PBE+D3(BJ) gives In9Al2GaSe12 in P31m a volume of 28.0 Å³ per atom. PBE predicts that Sn2Ge2TeSe3 in Cm has a volume of 27.6 Å³ per atom. PBE predicts that orthorhombic YRe2SiB in Cmcm has a volume of 16.1 Å³ per atom. PBE gives tetragonal HfZrO4 in I4_1/a a volume of 11.4 Å³ per atom.